Calculated properties

| formula | space group | method | result |
|---|---|---|---|
| Li2SrNb2O7 | I4/mmm | hybrid DFT (HSE06) | calculated smallest direct gap 3.509 eV |
| ordered SnS0.25Se0.25Te0.5 | Cmmm | revTPSS | volume 28.8 Å³/atom |